compound  symmetry  system  expt.  method  E_vac − E_CBM [eV]
trigonal Te  P3121  (0001) surface, 11.9 Å film  Te (P3121): electron affinity = 4.6 eV  hybrid DFT (HSE06)  4.94
rhombohedral Al2AsSb  R3m  (11-20) facet, 8.5 Å thick  -  HSE06@PBE  3.87
tetragonal SrTiO3  I4/mcm  (100) facet, 8.3 Å thick  SrTiO3 (Pm-3m): electron affinity = 3.9 eV  hybrid DFT (HSE06)  3.18
tetragonal CdTeMoO6  P-421m  freestanding sheet, 2 ML  -  r2SCAN+D3(BJ)  4.88
CdI2-type PtSe2  -  freestanding sheet, 2 ML  -  DFT (LDA)  4.88
trigonal InGaSe2  P-3m1  freestanding sheet, 2 ML  -  PBE+D3(BJ)  4.38
antifluorite Li2Se  Fm-3m  (111) facet, 6.9 Å thick  -  PBEsol+D3  0.99
tetragonal SnCO4  I-4  (100) facet, 4.8 Å thick  -  DFT-PBE  5.75